First-principles data

| Crystal | Symmetry | Case | Method | Remark | Result | experiment |
|---|---|---|---|---|---|---|
| mercury beryllium sulfide HgBeS₂ | Pna2₁, #33 | interstitial H (Hᵢ) | r2SCAN with HSE06 band edges | further charges may be stable | (+/−) charge transition level above the VBM 2.19 eV; (+/−) charge transition level below the CBM 0.38 eV | - |
| strontium copper oxide SrCu₂O₂ | I4₁/amd, #141 | N incorporated on the O sublattice (N_O) | r2SCAN with HSE06 band edges | further charges may be stable | 0–0 transition energy for electron capture starting from charge state 0 1.78 eV; structural relaxation energy after a defect of charge 0 captures an electron 0.40 eV; average phonon energy for electron capture in charge state 0 45 meV; lower bound on the Huang–Rhys factor S for electron capture in charge state 0 8.9; classical CC-diagram barrier to nonradiative electron trapping by a defect of charge 0 1.19 eV; luminescence band maximum for radiative capture of an electron by the defect with charge 0 1.38 eV | - |
| Ag₂O₇P₂Pd | C2/c, #15 | (20-1) surface, terminated by a half layer of PdO₂ over O, from the bulk band edges | DFT (r2SCAN) | - | ionization potential 7.1 eV | - |
| lanthanum gallium oxide La₃GaO₆ | Cmc2₁, #36 | Si incorporated on the Ga sublattice (Si_Ga), in the growth that favours it most | r2SCAN with HSE06 band edges | further charges may be stable | charge-state +1 formation energy (EF at the VB maximum) -3.34 eV | - |
| Mn2NbSe6 | C2/m | neutral Mn vacancy, Mn-rich | r2SCAN+rVV10 | - | unrelaxed formation energy E_f 3.71 eV; total moment difference (final − initial) -6.6 Bohr magnetons | - |
| ZrPt₃Al₂ intermetallic | P6₃/mmc, #194 | (0001) surface, terminated by a half layer of Pt over Al | DFT (r2SCAN) | - | surface formation energy 1.8 J/m^2 | - |
| strontium magnesium antimonide SrMg₂Sb₂ | P-3m1, #164 | Te incorporated on the Sb sublattice (Te_Sb) | r2SCAN+rVV10 with HSE06 band edges | - | (+/0) charge transition level above the VBM 1.48 eV; (+/0) charge transition level below the CBM 0.02 eV | - |
| iridium vanadium oxide IrV₃O₉ | C2/c, #15 | interstitial H (Hᵢ) | r2SCAN with HSE06 band edges | - | N_unpaired (q = +1) 0.00; N_unpaired (q = 0) 1 | - |
| hexagonal Ge2Sb2Te5 | P-3m1 | - | r2SCAN+rVV10 | - | calculated band gap in the presence of spin-orbit coupling 0.00 eV | optical gap = 0.5 eV (hexagonal) |
| silver sulfite | P2₁/c, #14 | N incorporated on the O sublattice (N_O), site 4e at 0.16 0.62 0.13 | r2SCAN with HSE06 band edges | - | N_unpaired (q = +1) 2; N_unpaired (q = 0) 1; N_unpaired (q = -1) 0.00 | - |
| zinc selenide | - | vacancy–Al complex (V_Se–Al_Zn) | hybrid DFT (HSE06) | - | pair binding energy (positive means attraction) for Fermi level at the valence band maximum -1.38 eV; pair binding energy (positive means attraction) for Fermi level in the middle of the gap -0.46 eV | - |
| monoclinic hafnium oxide | P2₁/c, #14 | S–Nb complex (S_O–Nb_Hf) | PBE0 | a level of Nb_Hf–S_O may be missing | pair binding energy (positive means attraction) for Nb_Hf[+] + S_O[4+] → (Nb_Hf-S_O)[5+] -0.63 eV; pair binding energy (positive means attraction) for Nb_Hf[+] + S_O[2+] → (Nb_Hf-S_O)[3+] -0.29 eV; pair binding energy (positive means attraction) for Nb_Hf[+] + S_O[0] → (Nb_Hf-S_O)[+] 0.25 eV; pair binding energy (positive means attraction) for Nb_Hf[0] + S_O[0] → (Nb_Hf-S_O)[0] 0.35 eV; pair binding energy (positive means attraction) for Nb_Hf[−] + S_O[0] → (Nb_Hf-S_O)[−] 0.59 eV | - |
| LaPdCd₂ intermetallic | Cmcm, #63 | (100) surface, terminated by LaPdCd₂ over LaPdCd₂ | DFT (r2SCAN) | - | surface formation energy 1.1 J/m^2 | - |
| LaAg₈Al₄ intermetallic | I4/mmm, #139 | (101) surface, terminated by LaAg₂Al₂ over Ag | DFT (r2SCAN) | - | work function φ 3.7 eV | - |
| HfS3 | Cmcm | As on S's site, site 8g at 0.2 0.91 0.25, in the growth that favours it most | r2SCAN+rVV10 with HSE06 band edges | - | charge-state +3 formation energy (EF at the VB maximum) 0.65 eV; charge-state +2 formation energy (EF at the VB maximum) 0.71 eV; charge-state +1 formation energy (EF at the VB maximum) 1.05 eV; charge-state 0 formation energy (EF at the VB maximum) 1.85 eV; charge-state -1 formation energy (EF at the VB maximum) 3.05 eV | - |
| barium yttrium oxide Ba₃Y₂O₆ | I4/mmm, #139 | vacancy on the O sublattice (V_O), site 8g at 0 0.5 0.08 | r2SCAN with HSE06 band edges | further charges may be stable | 300 K emission peak width (FWHM) for capture of a VBM hole by the +1 charge state 0.57 eV | - |